Crystal  Symmetry  Case  Method  Remark  Result
(111) face of bare silver  -  ordered monolayer of the thiol C11H22S (R-SH → RS* + ½ H2, R = undec-10-enyl), 3.97 molecules/nm², 2 per cell  BEEF-vdW on rev-vdW-DF2 geometries  not checked against measurements; without the metal adatoms that real thiolates bind  energy change per molecule on reaction of the gas with the uncoated surface (negative if energy is released) -0.96 eV
reaction Ti(cyclo[CCHCHCHCH])(Cp)* → Ti(Cp)* + cyclo[CCHCHCHCH]* on N/Ti-terminated TiN(100)  -  -  r2SCAN+rVV10//rev-vdW-DF2  this method puts whole depositions too far uphill  reaction energy relative to isolated adsorbed species, without coadsorbate interactions 1.63 eV
BN  F-43m  Be on B's site next to Mg on B's site, charge -1, spin 1/2, about Cs symmetry, nucleus: Mg with 4 N at 1.82 to 1.85 Å, part of the defect, 1.85 Å from the atom with the most spin  DFT-HSE06  -  ²⁵Mg quadrupolar coupling constant C_Q 13.7 MHz; EFG asymmetry (V_xx − V_yy)/V_zz 0.34; spin density integrated over the atom's Voronoi cell 0.034 electrons; p-orbital spin population in the atom's PAW sphere 0.019 electrons; N_d↑ − N_d↓ in the atom's PAW sphere 0.011 electrons
oxygen interstitial near the heterointerface of an amorphous Al₂O₃ film on amorphous In₃GaZn₂O₈  -  2.4 Å deep in amorphous In₃GaZn₂O₈ measured from interface 1, +2 state with 2 Ga and 1 O neighbours, -2 state with 2 Ga and 1 Zn neighbours  DFT-r2SCAN  one site in one model; a metastable level in HSE06; the glass itself may hold the carrier; not converged with the cell's size; its depth differs with its charge; the same calculation in HSE06 missed its lab check  (-1/-2) charge transition level above the VBM of amorphous In₃GaZn₂O₈ 0.16 eV
reaction Ir(C2H4)2(acac)* → Ir(C2H4)2* + acac* on Ir(111) precovered with 6.2 CH3 per nm²  -  1.61 nm² cell, acac: acetylacetonate  rev-vdW-DF2  -  Ir-O separation at the saddle point for the dissociating bond 2.90 angstrom; magnitude of the imaginary frequency at the transition state in the rigid-slab approximation 36 cm^-1; q_Bader(ads) at the TS -0.28 e; zero-point energy correction to the forward activation energy -0.05 eV
wurtzite GaN  P6₃mc  Sc_Ga–V_N center, charge -1, spin 1, about Cs symmetry, nucleus: Sc with 3 N at 2.11 to 2.13 Å, part of the defect and with the most spin  DFT-HSE06  the ground state is unsure  spin density integrated over the atom's Voronoi cell 0.482 electrons; s-orbital spin population in the atom's PAW sphere 0.006 electrons; p-orbital spin population in the atom's PAW sphere 0.048 electrons; N_d↑ − N_d↓ in the atom's PAW sphere 0.305 electrons
monoclinic ZrO2  P21/c  Nb on Zr's site, net spin 0 μB at charge +1 and 1 μB at charge 0  DFT-r2SCAN  the host also self-traps holes; such values missed their lab check  emission bandwidth at 0 K for hole capture by a center of charge 0 0.54 eV
As dangling bond (backed by three Ga) near the interface of HfO₂ on GaAs(110)  -  1.2 Å into the GaAs from interface 2, the lower (110) face of GaAs against HfO2, total charge 0, reaction: As• + NH3 → As-NH2 + H  r2SCAN+rVV10  one path at one site in one model; the released atom ends up bonded, not free; the climb out of an intermediate well exceeds this barrier; more than one step, with one saddle converged; not checked against measurements  backward barrier 0.34 eV
the gas-phase ion-pair formation e⁻ + ScCl3(PMe3) → ScCl2(PMe3)⁺ + Cl⁻ + e⁻  -  -  ωB97M-V//ωB97X-D3(BJ)  not checked against measurements  minimum energy thermochemically required for the reaction at 0 K 7.60 eV
clean Ge(001)-2×1  -  band of the rock of CH3 bonded to Si (mixed with the wag of SiH2 bonded to C and Ge; 2 modes per cell) at the reacting site after the step SiH3CH3(g) → SiH2CH3* + H* (at the two atoms of one dimer (bare Ge and bare Ge)), 2.6 nm² cell  rev-vdW-DF2  the product may have lower forms  intensity-weighted ⟨ν̃_harm⟩ 831 cm^-1
HCOOH* → CHOH* + O* on Rh(211) precovered with 9.4 CO/nm²  -  slab area 1.07 × 10⁻¹⁴ cm² per cell  RPBE//rev-vdW-DF2  not checked against measurements  reaction energy relative to isolated adsorbed species, without coadsorbate interactions 1.53 eV
Si (Fd-3m) with Mg on 3.12% of the Si sites (1.5×10²¹ cm⁻³)  -  periodic array of neutral dopants, at the undoped r2SCAN lattice, no spin-orbit coupling  LAK on r2SCAN geometries  not checked against measurements; its carriers are neither clearly free nor bound; the valence band edge is ill-defined  theoretical mean energy of the majority-spin in-gap impurity band above the valence band maximum 0.13 eV; theoretical onset of the in-gap majority-spin impurity band (VBM set to zero) -0.13 eV; theoretical E_top − E_VBM of the majority-spin in-gap impurity band 0.52 eV; occupied fraction of the impurity-derived majority-spin gap states 60 %; dopant (Mg) contribution to the spin-majority defect band in the gap 6 %; proportion of the impurity-induced majority-spin gap states on the magnesium atom's nearest neighbours 40 %
(0001) face of bare titanium  -  ordered monolayer of the carboxylic acid C11H5F17O2 (R-COOH → RCOO* + ½ H2, R = 1H,1H,2H,2H-perfluorodecyl), 3.37 molecules/nm², 1 per cell  rev-vdW-DF2  r2SCAN+rVV10's magnetism here may be an artefact; a carboxylate has bent over, and binds through its carbon too; without spin, though the layer may be magnetic  n(gauche) for the tail bonds 0 per cell; mean molecule–substrate bond count 9 per molecule; mean d(O_mol–Ti_surf) 2.12 angstrom; mean d(C_mol–Ti_surf) 2.38 angstrom
ZnEt2 adsorbed on bare tetragonal SrTiO3(001), TiO2-ended  -  coverage 0.83 per nm², reacted: split into ZnC2H5 (on O) and C2H5 (on Ti), 1 Zn-C bond opened  HSE06-D3//r2SCAN+rVV10  not checked against measurements; the real surface's reconstruction is left out; other products may be lower  ΔE_ads, reactive, from the gas phase (exothermic < 0) -1.95 eV
F-covered Pd(111) at a coverage of 3.8 F atoms/nm², starting from the clean surface  -  reaction F(g) → F(surface), periodic surface cell, 0.79 nm² in area  RPBE//r2SCAN+rVV10  r2SCAN+rVV10 missed its lab check; its electronic state is in doubt; r2SCAN+rVV10's magnetism here may be an artefact  mean differential reaction energy over the range from zero to this coverage -2.76 eV
amorphous indium-zinc oxide (1:5 In:Zn)  -  O atom (bonded to 4 Zn; 3.52 Å from the defect) at interstitial H (charge -1; as a hydroxyl; nearest metals Zn at 2.2 Å, Zn at 2.3 Å, Zn at 2.4 Å, Zn at 2.4 Å and Zn at 2.5 Å)  DFT-r2SCAN  such values missed their lab check; a learned potential made the glass; metals trap two of the electrons, and in HSE06 such forms are almost never as stable as charge +1; includes a lasting rearrangement of the glass  nuclear quadrupole coupling constant C_Q of ¹⁷O 2.23 MHz; electric-field-gradient (EFG) asymmetry η 0.43
amorphous SiO2 with 4.1 OH per nm²  -  etch step (*O)SiF3 + HF(g) + MeOH(g) → *OH + CH3OH(g) + SiF4(g) (HF breaking the last Si-O back bond, with MeOH as the proton's relay; once the site has reacted with 2 HF), at the Si that starts bonded to F at 1.56, F at 1.57, F at 1.57 and O at 1.60 Å, whose 1.60 Å bond breaks, 1.45 nm² cell  RPBE//r2SCAN+rVV10  r2SCAN+rVV10 missed its lab check on barriers; a higher saddle may lie on the way; a lower path may exist; one patch of a glass that a learned potential made; one site of one small amorphous model; the saddle covers only a later part of the step; the surface is metastable, as it has a lower form  energy barrier measured from the path's initial state 0.82 eV; TS energy relative to isolated reactants 0.36 eV
4H-SiC  P6₃mc  Pd_Si, 4H polytype, charge +1, spin 1/2, on the hexagonal site of Si, about C3v symmetry, nucleus: Si with 4 C at 1.86 to 1.88 Å, 1.86 Å from the atom with the most spin, mean of 3 alike  DFT-HSE06  -  spin density integrated over the atom's Voronoi cell 0.009 electrons; s-orbital spin population in the atom's PAW sphere -0.002 electrons; p-orbital spin population in the atom's PAW sphere -0.004 electrons; N_d↑ − N_d↓ in the atom's PAW sphere 0.007 electrons
fcc Au  -  In_Au–V_Au center, at the global minimum of its migration energy profile  DFT-r2SCAN  a rival form or path lies close; the same calculation in PBEsol missed its lab check  minimum principal component of the elastic dipole tensor (positive = expansive) -4.5 eV; middle principal value of the elastic dipole tensor P_ij (positive = expands the crystal) -4.3 eV; highest principal component of the elastic dipole tensor, P_max (positive for expansion of the host) -4.0 eV
hydroxylated α-Al2O3(0001), with 15.3 bridging OH per nm²  -  C atom (in a molecule with no bond to the surface; bonded to 2 H and 2 C) of intact adsorbed (2,4-dimethylpentadienyl)(ethylcyclopentadienyl)ruthenium, coverage 0.73 per nm²  r2SCAN+rVV10  -  shortest C–H bond length 1.09 angstrom; maximum C–H bond length 1.10 angstrom; minimum C–C bond length 1.50 angstrom; largest bonded C–C distance 1.53 angstrom; height z (z = 0 at the top heavy atom of the adsorbate-free surface) 4.4 angstrom
HfZrO4  Pc  N on O's site next to Si on Hf's site, polar orthorhombic phase, Hf and Zr in alternate (001) planes, charge +2, spin 1/2, on the O site with 2 Hf and 2 Zr at a mean 2.19 Å, about C1 symmetry, nucleus: Zr with 6 O at 2.00 to 2.17 Å and 1 N at 2.39 Å, 2.39 Å from the atom with the most spin  PBEsol on HSE06 geometries  -  C_Q(⁹¹Zr) 34.0 MHz; spin density integrated over the atom's Voronoi cell -0.003 electrons
reaction Si(OH)₃-OSi(CH₃)₃ + OH⁻ (aqueous Si–O cleavage, cluster model for silylated oxides or low-k films)  -  extra explicit waters: 3, etchant: 1 M, mechanism: associative  ωB97M-V/C-PCM//B3LYP-D4  this method missed its lab check  Gibbs free energy of the reactant complex relative to the separated reactants at 25 °C -7.8 kJ mol⁻¹; first transition-state free energy referenced to the reactants at infinite separation (silicon–oxygen bond formation, 25 °C) 38.0 kJ mol⁻¹; ΔG(INT) vs. separated reactants (adduct, 25 °C) 28.8 kJ mol⁻¹; G_rel(TS2) at 25 °C (Si–O bond rupture, isolated reactants = 0) 40.9 kJ mol⁻¹; Gibbs energy ΔG of the post-reactive complex relative to the reactants at infinite separation (25 °C) -0.1 kJ mol⁻¹
ferroelectric orthorhombic HfO₂  -  Lu_Hf, charge +1, spin 1, about C1 symmetry, nucleus: Hf with 7 O at 2.02 to 2.18 Å, 3.13 Å from the atom with the most spin  PBEsol on HSE06 geometries  a lower, rearranged state exists; the electron may be partly the host's own; the isotropic part lacks core polarization  Hf-177 isotropic HFCC -10.9 MHz; dipolar ¹⁷⁷Hf hyperfine coupling constant T (A∥ = a_iso + 2T) 0.28 MHz
rhombohedral MoS₂  -  K_Mo  DD-RSH-CAM  -  (-/0) level relative to the valence band maximum 0.02 eV; (-/0) level's depth below the conduction band minimum 1.31 eV; (2-/-) level relative to the valence band maximum 0.70 eV; (2-/-) level's depth below the conduction band minimum 0.62 eV
glassy TiO₂  -  one N2 molecule, TS geometry at one supercell's bottleneck, centred 1.57 Å from the nearest atom of the empty host, with a closest N–O contact of 2.17 Å  r2SCAN+rVV10  a learned potential made the glass; bonds of the glass change; the gas only turns or shifts at the saddle; the barrier is only a lower bound for its path; a lower path may be missing  sum of the net Bader charges of the molecule's atoms -0.17 e; bond length of the molecule 1.123 angstrom; maximum atomic displacement of the glass 1.02 angstrom; strain energy of the glass network 2.17 eV; residual strain energy after gas removal 0.03 eV
glassy ZrSiO₄  -  one Ne atom  PBE0-D3(BJ) on r2SCAN+rVV10 geometries  not checked against measurements; a learned potential made the glass  median permeation barrier over 5 cells (highest point on the lowest-barrier path through the glass, relative to the free gas) 1.25 eV; median diffusion barrier over 5 cells (highest point on the lowest-barrier path through the glass, relative to the lowest-energy site) 1.20 eV
reaction O2* → 2 O* on Si-terminated Mo3Si(110) precovered with 17.0 O per nm²  -  slab area 1.35 × 10⁻¹⁴ cm² per cell  harmonic transition-state theory on RPBE//rev-vdW-DF2  the layer has a lower arrangement that the search missed; the surface itself rearranges; counts from the reactant's rearranged layer; the search may have missed a lower arrangement of the layer; may include a further rebuilding of the surface; any barrier to entering the layer is left out  log10 of the probability of reaction per impinging gas molecule at 300 °C, provided the layer does not block it 0.0
ZnGaInO₄  P2/m  Al_Zn–Li_Zn center, cation-ordered cell, M = 1 μB at charge +1, M = 0 μB at charge 0  DD-r2SCAN  such values missed their lab check  vertical luminescence energy for conduction-band electron capture, initial defect charge +1 1.61 eV; vertical hole photoionization energy of the defect in charge state +1 2.48 eV
a single Sb adatom at an A step (with a square microfacet) of Ru(0001)  -  -  RPBE  not checked against measurements  energy change on adsorbing a free atom at the step's foot (negative if bound) -4.783 eV
one In adatom on adsorbate-free wurtzite ZnO(101̄0)  -  -  transition-state theory on HSE06//r2SCAN+rVV10 with r2SCAN+rVV10's prefactor  the same calculation in r2SCAN+rVV10 missed its lab check on barriers; the program warned about an electronic state  site-to-site jump frequency per path along the second-easiest direction at 25 °C 1.4e-11 s⁻¹; site-to-site jump frequency per path along the second-easiest direction at 100 °C 6.6e-07 s⁻¹; site-to-site jump frequency per path along the second-easiest direction at 250 °C 0.14 s⁻¹; site-to-site jump frequency per path along the second-easiest direction at 400 °C 120 s⁻¹
layered hexagonal (held flat) AlN with Y on 8.33% of the cation sites  -  clamped to the wurtzite phase's (0001) plane at -3% biaxial strain, one quasi-random Al44Y4N48 cell  DFT-r2SCAN  not checked against measurements  a-axis length 3.075 angstrom; c 5.648 angstrom
one additional Cl atom incorporated in an amorphous Ru₇₂B₂₈ matrix  -  in one cell, at the highest saddle of the easiest endless path, with nearby atoms B 1.82, Ru 2.24, Ru 2.25, Ru 2.30, Ru 2.51, Ru 2.76, Ru 2.79, Ru 2.87 Å away, without zero-point energy  RPBE on rescaled r2SCAN geometries  not checked against measurements; a most stable site has a host atom moved to another place, and a lower one may have been missed; for H in metallic glasses such barriers are mostly above the measured ones; a learned potential made the glass  E_a,diff 2.22 eV